Computed values

intergranular diffusion of Cu along the Σ5 (310)[001] symmetrical tilt boundary in fcc Al was studied in PBEsol (remark: the same calculation in r2SCAN missed its lab check), where its Q along [001] (formation + migration) equals 0.64 eV, its Q along [1-30] (formation + migration) equals 1.26 eV, its change in diffusion activation energy from bulk to boundary (direction of lowest activation energy) equals -0.69 eV and its activation enthalpy of s·δ·D_gb relative to volume diffusion, lowest-energy direction equals -1.18 eV.